Computed values

When Sn-substituted β-Ga₂O₃ (C2/m, Sn on Ga sites, Sn/(Sn+Ga) = 4.17 at.%, 1.6×10²¹ cm⁻³) (periodic supercell, dopant charge state q = 0, site next to 6 O, undoped r2SCAN cell parameters, site point group m, SOC not included) is calculated with TASK on r²SCAN geometries (remark: not checked against measurements; the Fermi level is uncertain), the height of the Fermi level above the conduction band bottom is 1.253 eV.
When InGaZnO₄:Zr (R3m, 25% substitution on the Zn site, [Zr] = 3.1×10²¹ cm⁻³) (crystal with separate Ga and Zn layers, neutral dopants in a periodic supercell, undoped r2SCAN lattice parameters, without SOC) is calculated with LAK on r²SCAN geometries (remark: not checked against measurements), the EF − EC (undoped host with the same number of electrons in jellium) is 2.691 eV.
We ran DFT-r2SCAN on SnO₂:Ta (P42/mnm, 2.08% of Sn sites, [Ta] = 5.7×10²⁰ cm⁻³) (periodic dopants in charge state q = 0, undoped lattice parameters from r2SCAN, w/o SOC) (remark: not checked against measurements) and found that its EF − EC (undoped host with the same number of electrons in jellium) is 0.900 eV.
When SiGe (F-43m) at a substitutional Bi doping level of 8.7×10²⁰ cm⁻³ (Si-site dopant fraction x = 3.7%) (long-range-ordered alloy, regularly spaced neutral dopants, constrained to the pristine r2SCAN cell, no SO coupling) is calculated with LAK on r²SCAN geometries (remark: not checked against measurements), the EF − EC (undoped host with the same number of electrons in jellium) is 0.252 eV.
We ran DFT-r2SCAN on Si3Ge (P-4m2) with Sb on 3.12% of the Ge sites (3.8×10²⁰ cm⁻³) (ordered alloy, periodic array of neutral dopants, at the undoped r2SCAN lattice, no spin-orbit coupling) (remark: not checked against measurements; the sampled k-points may miss some valleys) and found that its EF − EC (undoped host with the same number of electrons in jellium) is 0.298 eV.
When Ge (Fd-3m) with Sb on 3.12% of the Ge sites (1.4×10²¹ cm⁻³) (periodic array of neutral dopants, at the undoped r2SCAN lattice, no spin-orbit coupling, conduction band edge taken at L) is calculated with HSE06 on r²SCAN geometries (remark: not checked against measurements; the sampled k-points may miss some valleys), the height of the Fermi level above the conduction band bottom is 0.484 eV.
We ran LAK on r²SCAN geometries on 3C-SiC (F-43m) with Bi on 1.56% of the C sites (7.6×10²⁰ cm⁻³) (periodic array of neutral dopants, at the undoped r2SCAN lattice, no spin-orbit coupling) (remark: not checked against measurements) and found that its electron Fermi energy (EF − Ec) from the unperturbed host band structure at the same carrier concentration is 0.410 eV and its g(EF) of the undoped host in the rigid-band model at equal electron concentration is 3e+21 per eV per cm³.
When GaAs (F-43m) at 6.25% Se occupancy of the As site (1.4×10²¹ Se atoms per cm³) (periodic dopants in charge state q = 0, undoped lattice parameters from r2SCAN, w/o SOC) is calculated with TASK on r²SCAN geometries (remark: not checked against measurements; the sampled k-points may miss some valleys), the EF − EC (undoped host with the same number of electrons in jellium) is 0.802 eV.
We ran TASK on r²SCAN geometries on R3m InGaZnO₄ with Ge substituted for 6.25% of the Zn atoms (7.7×10²⁰ cm⁻³) (crystal with separate Ga and Zn layers, neutral dopants in a periodic supercell, undoped r2SCAN lattice parameters, without SOC) (remark: not checked against measurements) and found that its EF − EC (undoped host with the same number of electrons in jellium) is 1.341 eV.
We ran TASK on r²SCAN geometries on 3C-SiC (F-43m) with P on 6.25% of the C sites (3.0×10²¹ cm⁻³) (periodic array of neutral dopants, at the undoped r2SCAN lattice, no spin-orbit coupling) (remark: not checked against measurements; the Fermi level is uncertain) and found that its height of the Fermi level above the conduction band bottom is 0.940 eV.
When GaAs (F-43m) at 6.25% Te occupancy of the As site (1.4×10²¹ Te atoms per cm³) (periodic dopants in charge state q = 0, undoped lattice parameters from r2SCAN, w/o SOC) is calculated with DFT-r2SCAN (remark: not checked against measurements), the electron Fermi energy (EF − Ec) from the unperturbed host band structure at the same carrier concentration is 0.879 eV and the g(EF) of the undoped host in the rigid-band model at equal electron concentration is 7.6e+21 per eV per cm³.
We ran LAK on r²SCAN geometries on SiGe (F-43m) at 6.25% P occupancy of the Ge site (1.5×10²¹ P atoms per cm³) (long-range-ordered alloy, regularly spaced neutral dopants, constrained to the pristine r2SCAN cell, no SO coupling) (remark: not checked against measurements; the sampled k-points may miss some valleys) and found that its height of the Fermi level above the conduction band bottom is 0.331 eV.
When Hf-substituted beta-Ga₂O₃ (C2/m, Ga-site fraction 2.5%, dopant concentration 9.5×10²⁰ cm⁻³) (periodically repeated neutral dopants, site with 6 O neighbors, r2SCAN lattice constants of the pristine host, no SOC) is calculated with DFT-r2SCAN (remark: not checked against measurements), the height of the Fermi level above the conduction band bottom is 1.021 eV.
When InGaZnO₄:Si (R3m, 11.1% substitution on the Ga site, [Si] = 1.4×10²¹ cm⁻³) (crystal with separate Ga and Zn layers, neutral dopants in a periodic supercell, undoped r2SCAN lattice parameters, without SOC) is calculated with DFT-r2SCAN (remark: not checked against measurements), the EF − EC (undoped host with the same number of electrons in jellium) is 1.344 eV.
When Ge (Fd-3m) with Sb on 1.56% of the Ge sites (6.8×10²⁰ cm⁻³) (periodic array of neutral dopants, at the undoped r2SCAN lattice, no spin-orbit coupling, conduction band edge taken at L) is calculated with TASK on r²SCAN geometries (remark: not checked against measurements; the sampled k-points may miss some valleys), the height of the Fermi level above the conduction band bottom is 0.417 eV.
We ran LAK on r²SCAN geometries on Ge:As (Fd-3m, [As] = 6.8×10²⁰ cm⁻³, 1.56% of Ge sites) (neutral dopants in a periodic supercell, undoped r2SCAN lattice parameters, without SOC, CBM taken at L) (remark: not checked against measurements; the sampled k-points may miss some valleys) and found that its height of the Fermi level above the conduction band bottom is 0.337 eV.
When 3C-SiC (F-43m) with Bi on 3.12% of the Si sites (1.5×10²¹ cm⁻³) (periodic array of neutral dopants, at the undoped r2SCAN lattice, no spin-orbit coupling) is calculated with TASK on r²SCAN geometries (remark: not checked against measurements), the EF − EC (undoped host with the same number of electrons in jellium) is 0.691 eV.
When heavily antimony-doped silicon (Fd-3m, 3.12% of sites substituted, 1.5×10²¹ cm⁻³) (periodic dopants in charge state q = 0, undoped lattice parameters from r2SCAN, w/o SOC) is calculated with TASK on r²SCAN geometries (remark: not checked against measurements), the EF − EC (undoped host with the same number of electrons in jellium) is 0.366 eV.
We ran TASK on r²SCAN geometries on Si-doped In₂O₃ (Ia-3, 6.25% of In sites substituted, 1.9×10²¹ cm⁻³) (periodically repeated neutral dopants, site with 6 O neighbors and point symmetry -3, r2SCAN lattice constants of the pristine host, no SOC) (remark: not checked against measurements; another form is close in energy, and other methods may prefer it) and found that its height of the Fermi level above the conduction band bottom is 1.579 eV.
When Si₃Ge (space group P-4m2) with 12.5% of the Ge atoms replaced by Sb (1.5×10²¹ cm⁻³) (long-range-ordered alloy, regularly spaced neutral dopants, constrained to the pristine r2SCAN cell, no SO coupling) is calculated with DFT-r2SCAN (remark: not checked against measurements), the electron Fermi energy (EF − Ec) from the unperturbed host band structure at the same carrier concentration is 0.539 eV and the g(EF) of the undoped host in the rigid-band model at equal electron concentration is 7e+21 per eV per cm³.
We ran DFT-r2SCAN on InAs (F-43m) at a substitutional S doping level of 5.6×10²⁰ cm⁻³ (As-site dopant fraction x = 3.12%) (ordered neutral dopants, r2SCAN+rVV10 lattice parameters of the pristine host, spin-orbit coupling neglected) (remark: not checked against measurements; the sampled k-points may miss some valleys) and found that its EF − EC (undoped host with the same number of electrons in jellium) is 1.312 eV.
We ran DFT-r2SCAN on Si-substituted beta-Ga₂O₃ (C2/m, Ga-site fraction 1.67%, dopant concentration 6.3×10²⁰ cm⁻³) (periodically repeated neutral dopants, site with 4 O neighbors, r2SCAN lattice constants of the pristine host, no SOC) (remark: not checked against measurements) and found that its EF − EC (undoped host with the same number of electrons in jellium) is 0.840 eV.
When Si-substituted β-Ga₂O₃ (C2/m, Si on Ga sites, Si/(Si+Ga) = 8.33 at.%, 3.2×10²¹ cm⁻³) (periodically repeated neutral dopants, site with 4 O neighbors, r2SCAN lattice constants of the pristine host, no SOC) is calculated with DFT-r2SCAN (remark: not checked against measurements), the EF − EC (undoped host with the same number of electrons in jellium) is 1.909 eV.
When In-doped ZnO (P63mc, 1.39% of Zn sites substituted, 5.9×10²⁰ cm⁻³) (periodic dopants in charge state q = 0, undoped lattice parameters from r2SCAN, w/o SOC) is calculated with TASK on r²SCAN geometries (remark: not checked against measurements), the electron Fermi energy (EF − Ec) from the unperturbed host band structure at the same carrier concentration is 0.789 eV and the g(EF) of the undoped host in the rigid-band model at equal electron concentration is 1.4e+21 per eV per cm³.
When 3C-SiC:Bi (F-43m, [Bi] = 3.0×10²¹ cm⁻³, 6.25% of Si sites) (periodic dopants in charge state q = 0, undoped lattice parameters from r2SCAN, w/o SOC) is calculated with HSE06 on r²SCAN geometries (remark: not checked against measurements), the height of the Fermi level above the conduction band bottom is 0.956 eV.
When Si:Bi (Fd-3m, [Bi] = 2.3×10²⁰ cm⁻³, 0.463% of Si sites) (periodic dopants in charge state q = 0, undoped lattice parameters from r2SCAN, w/o SOC) is calculated with TASK on r²SCAN geometries (remark: not checked against measurements), the electron Fermi energy (EF − Ec) from the unperturbed host band structure at the same carrier concentration is 0.123 eV and the g(EF) of the undoped host in the rigid-band model at equal electron concentration is 3e+21 per eV per cm³.
We ran DFT-r2SCAN on Si (Fd-3m) with Te on 1.85% of the Si sites (9.2×10²⁰ cm⁻³) (periodic array of neutral dopants, at the undoped r2SCAN lattice, no spin-orbit coupling) (remark: not checked against measurements) and found that its EF − EC (undoped host with the same number of electrons in jellium) is 0.383 eV.
We ran HSE06 on r²SCAN geometries on InGaZnO4 (R3m) with F on 6.25% of the O sites (3.1×10²¹ cm⁻³) (crystal with Ga and Zn in separate layers, periodic array of neutral dopants, site beside 1 Ga and 3 Zn, at the undoped r2SCAN lattice, site symmetry 3m, no spin-orbit coupling) (remark: not checked against measurements; another form is close in energy, and other methods may prefer it) and found that its electron Fermi energy (EF − Ec) from the unperturbed host band structure at the same carrier concentration is 2.006 eV and its g(EF) of the undoped host in the rigid-band model at equal electron concentration is 3.2e+21 per eV per cm³.
We ran DFT-r2SCAN on InAs (F-43m) at 6.25% Si occupancy of the In site (1.1×10²¹ Si atoms per cm³) (ordered neutral dopants, r2SCAN+rVV10 lattice parameters of the pristine host, spin-orbit coupling neglected) (remark: not checked against measurements; the sampled k-points may miss some valleys) and found that its EF − EC (undoped host with the same number of electrons in jellium) is 1.451 eV.
We ran TASK on r²SCAN geometries on Si:Bi (Fd-3m, [Bi] = 9.2×10²⁰ cm⁻³, 1.85% of Si sites) (periodic dopants in charge state q = 0, undoped lattice parameters from r2SCAN, w/o SOC) (remark: not checked against measurements) and found that its electron Fermi energy (EF − Ec) from the unperturbed host band structure at the same carrier concentration is 0.270 eV and its g(EF) of the undoped host in the rigid-band model at equal electron concentration is 6.2e+21 per eV per cm³.
When Ge:P (Fd-3m, [P] = 6.8×10²⁰ cm⁻³, 1.56% of Ge sites) (neutral dopants in a periodic supercell, undoped r2SCAN lattice parameters, without SOC, CBM taken at L) is calculated with TASK on r²SCAN geometries (remark: not checked against measurements), the electron Fermi energy (EF − Ec) from the unperturbed host band structure at the same carrier concentration is 0.418 eV and the g(EF) of the undoped host in the rigid-band model at equal electron concentration is 3e+21 per eV per cm³.
When InGaZnO₄:Si (R3m, 11.1% substitution on the In site, [Si] = 1.4×10²¹ cm⁻³) (crystal with separate Ga and Zn layers, neutral dopants in a periodic supercell, undoped r2SCAN lattice parameters, without SOC) is calculated with HSE06 on r²SCAN geometries (remark: not checked against measurements), the height of the Fermi level above the conduction band bottom is 1.358 eV.